Compound, Space group, System, Method, Remark, Result
Zn3Ir6Mo2Cr, "Cmmm, orthorhombic", -, r2SCAN, -, DOS within ~0.4 eV of E_F 0.535 states/eV per atom
Nb3Si2, "P4/mbm, tetragonal", -, rMS-RPBEl, -, DOS within ~0.4 eV of E_F 0.564 states/eV per atom
Fe2YGe2, "I4/mmm, tetragonal", -, GAM, doubtful: it relaxed to a cell whose proportions differ from the given one's by over 8%, DOS within ~0.4 eV of E_F 0.559 states/eV per atom; spin polarisation of the electronic states near the Fermi level -34.06 %; maximum local spin moment 2.737 μ_B
SnAl2Ag3Sr6, "C2, monoclinic", -, PBEsol, -, DOS within ~0.4 eV of E_F 0.774 states/eV per atom; highest Γ-point phonon frequency of the simulation cell 227.3 cm^-1; alloy formation enthalpy from the Amm2 parent compounds Sr2AgAl and Sr2AgSn -1.021 meV atom⁻¹
AlAg2Y3, "P4/mmm, tetragonal", -, HSE06, -, DOS within ~0.4 eV of E_F 0.488 states/eV per atom
Ag2RhIrCa4N2, "I4/mmm, tetragonal", -, LDA, -, DOS within ~0.4 eV of E_F 0.391 states/eV per atom; highest Γ-point phonon frequency of the simulation cell 934.4 cm^-1
Mo2Ru2CoIrSi6, Fmm2, +1.2% shear strain between [010] and [001], optB88-vdW, -, DOS within ~0.4 eV of E_F 0.447 states/eV per atom
TaV5, C2/m, -, r²SCAN+D3(BJ), -, DOS within ~0.4 eV of E_F 1.507 states/eV per atom
Si2CGe, "Fmm2, orthorhombic", -, MS-PBEl, -, DOS within ~0.4 eV of E_F 0.046 states/eV per atom
Co2RuLa, "C2/m, monoclinic", -, r2SCAN, -, DOS within ~0.4 eV of E_F 0.770 states/eV per atom; spin polarisation of the electronic states near the Fermi level -36.30 %; maximum local spin moment 1.553 μ_B
Th4SiGe3Se4, "C2/m, monoclinic", -, PBEsol, -, DOS within ~0.4 eV of E_F 0.239 states/eV per atom; isotropic shear modulus μ (Hill approximation) 55.88 GPa; Hill-averaged Young's modulus 141.3 GPa; highest Γ-point phonon frequency of the simulation cell 284.8 cm^-1; Poisson's ratio from the Hill-averaged bulk and shear moduli 0.264; longitudinal sound speed in the polycrystalline material 4.429 km/s
Sn4Ge, "I4/m, tetragonal", -, PBEsol, doubtful: a reported test of magnetic order or of stability may not show what is said of it, DOS within ~0.4 eV of E_F 0.563 states/eV per atom; highest Γ-point phonon frequency of the simulation cell 117.0 cm^-1
Nb6VZr5, "Imm2, orthorhombic", -, r2SCAN, -, DOS within ~0.4 eV of E_F 1.395 states/eV per atom; alloy formation enthalpy from the Fd-3m parent compounds VNb and ZrNb 3.023 meV atom⁻¹
Zn2Au4YLa5, "I4mm, tetragonal", -, AM05, -, DOS within ~0.4 eV of E_F 0.904 states/eV per atom
ScAl3, R-3m, on the lattice of YAl3, PBEsol, -, DOS within ~0.4 eV of E_F 0.402 states/eV per atom
RuNi3Nb8, "C2/m, monoclinic", biaxially strained by -1% in the (001) plane, N12, -, DOS within ~0.4 eV of E_F 1.002 states/eV per atom; total energy per atom referenced to zero strain 3.308 meV atom⁻¹; average in-plane stress (tensile positive) -2.494 GPa
YZnMgSi2, "Pmmm, orthorhombic", -, HSE06, -, DOS within ~0.4 eV of E_F 0.256 states/eV per atom; highest Γ-point phonon frequency of the simulation cell 478.9 cm^-1
Ag3ScMg4, "Im-3m, cubic", -, r2SCAN, -, DOS within ~0.4 eV of E_F 0.553 states/eV per atom
Al2B5N6P, "R3m, rhombohedral", biaxially strained by +1.5% in the (0001) plane, revTPSS, -, DOS within ~0.4 eV of E_F 0.030 states/eV per atom
La4Ru4SiGe3, I4mm, -, HISS, -, DOS within ~0.4 eV of E_F 0.557 states/eV per atom; alloy formation enthalpy from the P4/nmm parent compounds LaRuGe and LaRuSi 0.008 meV atom⁻¹
hcp Li, "P6_3/mmc, hexagonal", -, PBEsol, -, DOS within ~0.4 eV of E_F 0.469 states/eV per atom; highest Γ-point phonon frequency of the simulation cell 328.9 cm^-1
Si6GeCSn4, "C2, monoclinic", biaxially strained by +2.4% in the (001) plane, OFR2, -, DOS within ~0.4 eV of E_F 0.140 states/eV per atom
NbNi, P4/nmm, -, HSE06, -, DOS within ~0.4 eV of E_F 0.511 states/eV per atom
Au4SrCa, "C2/m, monoclinic", -, BEEF-vdW, -, DOS within ~0.4 eV of E_F 0.335 states/eV per atom